DFT results

According to r2SCAN+U, triclinic Ce1 Cl8 Na1 Sn2 [P-1, No. 2] has a number of electrons in occupied 3p states per Cl atom of 5.5 and an occupied Cl 3p band center relative to the valence band maximum of -2.87 eV. At the r2SCAN+rVV10 level, monoclinic C10H18N2O5 [P2_1, No. 4] shows a number of electrons in occupied 2p states per N atom of 3.8 and an occupied N 2p band center relative to the valence band maximum of -6.09 eV. According to r²SCAN, hexagonal Hf6 Ti2 Zr1 [P6/mmm, No. 191] has a number of electrons in occupied 5d states per Hf atom of 3.1, a Hf 5d-band center vs. EF (occupied states) of -1.67 eV, a number of electrons in occupied 4d states per Zr atom of 2.9, a Zr 4d-band center vs. EF (occupied states) of -1.84 eV, a number of electrons in occupied 3d states per Ti atom of 2.9 and a Ti 3d-band center vs. EF (occupied states) of -1.17 eV. At the r2SCAN+rVV10 level, RbGeSbTe3 [P21/m] shows a number of electrons in occupied 4p states per Rb atom of 6.0, an occupied Rb 4p band center relative to the valence band maximum of -11.72 eV, a number of electrons in occupied 4s states per Ge atom of 1.7, an occupied Ge 4s band center relative to the valence band maximum of -7.57 eV, a number of electrons in occupied 4p states per Ge atom of 2.3 and a number of electrons in occupied 5s states per Sb atom of 2.0. According to r²SCAN, tetragonal Cu5 In2 Ti1 [P4/mmm, No. 123] has a number of electrons in occupied 5p states per In atom of 3.0 and an In 5p-band center vs. EF (occupied states) of -3.45 eV. According to r2SCAN+U, monoclinic Ni1 O10 P2 Ti2 [P2_1/c, No. 14] has a number of electrons in occupied 3d states per Ni atom of 8.2, an occupied Ni 3d band center relative to the valence band maximum of -2.22 eV, a number of electrons in occupied 3d states per Ti atom of 1.9, an occupied Ti 3d band center relative to the valence band maximum of -3.32 eV, a number of electrons in occupied 3p states per P atom of 1.0 and an occupied P 3p band center relative to the valence band maximum of -5.56 eV. At the r²SCAN level, Ta2RuSi2 [P4/mbm] shows a number of electrons in occupied 5d states per Ta atom of 4.1, a Ta 5d-band center vs. EF (occupied states) of -3.01 eV, a number of electrons in occupied 4d states per Ru atom of 7.5, a Ru 4d-band center vs. EF (occupied states) of -3.19 eV, a number of electrons in occupied 3p states per Si atom of 2.8 and a Si 3p-band center vs. EF (occupied states) of -4.67 eV. According to r2SCAN+U, orthorhombic Ag1 Cs1 F6 Fe1 [Pnma, No. 62] has a number of electrons in occupied 5p states per Cs atom of 6.0, an occupied Cs 5p band center relative to the valence band maximum of -5.40 eV, a number of electrons in occupied 4d states per Ag atom of 9.3, an occupied Ag 4d band center relative to the valence band maximum of -2.22 eV, a number of electrons in occupied 3d states per Fe atom of 5.5 and an occupied Fe 3d band center relative to the valence band maximum of -5.62 eV. According to r²SCAN, tetragonal ordered SrIn0.2Ga0.8 [P4/mmm, No. 123] has a number of electrons in occupied 4p states per Ga atom of 2.6 and a Ga 4p-band center vs. EF (occupied states) of -1.27 eV. According to r²SCAN, A15 V3Ge has a number of electrons in occupied 3d states per V atom of 4.0, a V 3d-band center vs. EF (occupied states) of -1.49 eV, a number of electrons in occupied 4s states per Ge atom of 1.3, a Ge 4s-band center vs. EF (occupied states) of -9.60 eV, a number of electrons in occupied 4p states per Ge atom of 3.3 and a Ge 4p-band center vs. EF (occupied states) of -3.61 eV. According to r2SCAN+U+rVV10, triclinic Br6 In1 K2 Mn1 [P-1, No. 2] has a number of electrons in occupied 3p states per K atom of 6.0, an occupied K 3p band center relative to the valence band maximum of -13.49 eV, a number of electrons in occupied 3d states per Mn atom of 5.2, an occupied Mn 3d band center relative to the valence band maximum of -4.42 eV, a number of electrons in occupied 5s states per In atom of 1.4 and an occupied In 5s band center relative to the valence band maximum of -3.93 eV. At the r2SCAN+rVV10 level, triclinic C16H13NO7Zn [P-1, No. 2] shows a number of electrons in occupied 2p states per N atom of 3.2, an occupied N 2p band center relative to the valence band maximum of -5.37 eV, a number of electrons in occupied 1s states per H atom of 0.6, an occupied H 1s band center relative to the valence band maximum of -6.27 eV, a number of electrons in occupied 3d states per Zn atom of 9.9 and an occupied Zn 3d band center relative to the valence band maximum of -5.00 eV.